Simulation summary

1. tetragonal CaTiO3 perovskite: HSE06 calculated bandgap 3.84 eV [measured: CaTiO3 (Pnma): band gap = 3.49 eV]